First-principles data

r2SCAN+rVV10 gives TlMnNpSe3 (No. 11) a b-axis electron effective mass of 2.2 m_0 and an electron effective mass along the c axis of 2.4 m_0.

r2SCAN+rVV10 predicts that BaLaSb2Te6 (P21/c) has an electron effective mass at 31° from the normal to the bc plane of 0.078 m_0, an electron effective mass at 17° from [10−1] of 0.74 m_0 and a b-axis electron effective mass of 14 m_0.

r²SCAN predicts that AgSn2(PO4)3 (No. 148) has an electron eff. mass (ab plane) of 0.51 m_0 and an electron effective mass along the c axis of 0.45 m_0.

r2SCAN+rVV10 predicts that Rb2CaCuCl5 (No. 36) has an electron effective mass along the a axis of 0.34 m_0, an electron effective mass along the c axis of 0.48 m_0 and a b-axis electron effective mass of 0.59 m_0.

r²SCAN predicts that SrRuSbO6 (P312) has an electron eff. mass (ab plane) of 2.1 m_0.

r2SCAN+U gives CuMgNiF6 (No. 102) an electron eff. mass (ab plane) of 3.2 m_0.

r²SCAN predicts that RbScF4 (Cmcm) has an electron effective mass along the a axis of 1.3 m_0 and an electron effective mass along the c axis of 1.4 m_0.

r²SCAN predicts that TlBiP2S6 (No. 4) has a b-axis electron effective mass of 2.0 m_0, an electron effective mass in a direction tilted 4 degrees from the a axis of 2.8 m_0 and a me* at 4° from the ab-plane normal of 2.9 m_0.

r2SCAN+rVV10 predicts that (NH4)2Cu2P6O18·8H2O (No. 2) has an electron effective mass in a direction tilted 3 degrees from the a axis of 37 m_0.

r2SCAN+rVV10 predicts that SrAg2SnSeS3 (No. 1) has a me* along [101] of 0.21 m_0, a me* along [011] of 0.32 m_0 and a me* along [110] of 0.45 m_0.

r2SCAN+rVV10 gives SrB2H6 (No. 160) an electron eff. mass (ab plane) of 1.4 m_0 and an electron effective mass along the c axis of 3.6 m_0.

r2SCAN+rVV10 predicts that C7H14N4OS (P-1) has an electron effective mass at 18° from [11−1] of 3.6 m_0, an electron effective mass at 13° from [111] of 8.0 m_0 and an electron effective mass at 17° from [1−10] of 14 m_0.

r²SCAN gives Na2HfGe2O7 (P-1) a me* at 15° from the ab-plane normal of 0.43 m_0, an electron effective mass in a direction tilted 12 degrees from the a axis of 0.45 m_0 and an electron effective mass at 16° from the b axis of 0.50 m_0.

r²SCAN gives CsCa(N3)3·H2O (P-1) an electron effective mass in a direction tilted 15 degrees from the a axis of 1.0 m_0, an electron effective mass m* along a direction tilted 21° from the reciprocal axis b* of 4.0 m_0 and a me* at 4° from the ab-plane normal of 27 m_0.

r2SCAN+rVV10 predicts that NaMgScCl6 (No. 163) has an electron eff. mass (ab plane) of 12 m_0.

r²SCAN predicts that AgNb4O9(AsO4) (No. 63) has an electron effective mass along the c axis of 0.54 m_0, a b-axis electron effective mass of 1.4 m_0 and an electron effective mass along the a axis of 7.5 m_0.

r²SCAN gives SrHf(PO4)2 (No. 15) a b-axis electron effective mass of 1.6 m_0, a me* at 9° from the ab-plane normal of 6.8 m_0 and an electron effective mass in a direction tilted 9 degrees from the a axis of 8.0 m_0.

r²SCAN gives LiScGe2O6 (No. 14) an electron effective mass at 4° from [10−1] of 0.49 m_0, a me* at 22° from the ab-plane normal of 0.53 m_0 and a b-axis electron effective mass of 0.63 m_0.

r²SCAN predicts that AgSnF6 (No. 2) has an electron effective mass along the a axis of 7.6 m_0.

r²SCAN predicts that AcZnTaO5 (No. 15) has an electron effective mass along the c axis of 0.62 m_0, an electron effective mass perpendicular to the bc plane of 1.4 m_0 and a b-axis electron effective mass of 3.5 m_0.

r2SCAN+U gives Rb2CoO3 (No. 64) an electron effective mass along the a axis of 8.7 m_0.

r2SCAN+U predicts that Ba2Nb3WO12 (No. 166) has an electron eff. mass (ab plane) of 1.1 m_0 and an electron effective mass along the c axis of 0.58 m_0.

r²SCAN gives PbTaF7 (No. 11) an electron effective mass at 2° from [10−1] of 2.4 m_0, a b-axis electron effective mass of 11 m_0 and an electron effective mass at 16° from [101] of 17 m_0.

r²SCAN gives KAg2Be2F7 (No. 155) an electron eff. mass (ab plane) of 0.75 m_0 and an electron effective mass along the c axis of 1.7 m_0.

r²SCAN predicts that CsLiZrS3 (Cmcm) has an electron effective mass along the c axis of 0.32 m_0 and an electron effective mass along the a axis of 0.52 m_0.

r2SCAN+rVV10 gives SrLa2Se4 (Cmcm) an electron effective mass along the a axis of 0.38 m_0, a b-axis electron effective mass of 0.88 m_0 and an electron effective mass along the c axis of 1.9 m_0.

r2SCAN+rVV10 predicts that Sr2OSe (P4/nmm) has an electron eff. mass (ab plane) of 0.34 m_0 and an electron effective mass along the c axis of 1.2 m_0.

r²SCAN predicts that Ba4Zr3TiO12 (No. 123) has an electron eff. mass (ab plane) of 0.55 m_0.

r²SCAN gives Cu7P12S9Cl7 (P63mc) an electron effective mass along the c axis of 1.0 m_0.

r2SCAN+rVV10 gives MgSn2Br6 (No. 12) a b-axis electron effective mass of 0.35 m_0, a me* at 5° from the ab-plane normal of 0.67 m_0 and an electron effective mass in a direction tilted 5 degrees from the a axis of 1.6 m_0.

r2SCAN+rVV10 predicts that SnGeS2 (No. 31) has an electron effective mass along the c axis of 0.30 m_0, an electron effective mass along the a axis of 0.43 m_0 and a b-axis electron effective mass of 0.56 m_0.

r2SCAN+rVV10 gives Tl3Ce2BiS6 (C2/m) a me* along [10−1] of 0.18 m_0, an electron effective mass at 3° from [101] of 0.54 m_0 and a b-axis electron effective mass of 0.71 m_0.